Computed values

amorphous In-Ga-Zn-O (In:Ga:Zn = 1:3:6), In atom (with a share of the trapped electrons; neighbours O at 2.18, 2.25, 2.32 and 2.45 Å; nearest metal Zn at 2.91 Å; 2.85 Å from the defect) at an O vacancy holding one H (charge -1; as H on metal; the missing O was bonded to 1 In, 1 Ga and 2 Zn; nearest metals Ga at 1.9 Å, Zn at 2.0 Å, Zn at 2.3 Å, In at 2.9 Å and Zn at 3.5 Å) / LAK on r2SCAN geometries (remark: such values missed their lab check, which had only other elements; a learned potential made the glass; it may ionize in a larger cell; metals trap two of the electrons, and in HSE06 such forms are almost never as stable as charge +1) / quadrupole coupling C_Q of ¹¹⁵In: -275 MHz / field-gradient asymmetry η: 0.81
reaction Al(iPr-amd)(C2H5)2* → Al(iPr-amd)(C2H5)* + C2H5* on Al-terminated θ-CuAl2(001), iPr-amd: N,N'-diisopropylacetamidinate / rev-vdW-DF2 (remark: this method puts whole depositions too far uphill) / reaction energy (each species adsorbed separately): -0.60 eV
N-decorated O vacancy near the interface of amorphous Al₂O₃ on amorphous InGaZnO₄, distance from interface 1 into the amorphous InGaZnO₄: 1.5 Å / HSE06 hybrid DFT (remark: one site in one model; this method missed its lab check) / isotropic N-14 hyperfine coupling of the atom with the most spin (charge state +3): 22.9 MHz
an O vacancy near the interface of Al2O3 on 4H-SiC(0001), 2.2 Å into the amorphous Al2O3 from interface 2, the C face, (000-1), of 4H-SiC against Al2O3, at a site bonded to 3 Al, Fermi level at the VBM of 4H-SiC, against O2 molecules / HSE06 hybrid DFT (remark: one site in one model; not checked against measurements) / formation energy (charge 0): 5.98 eV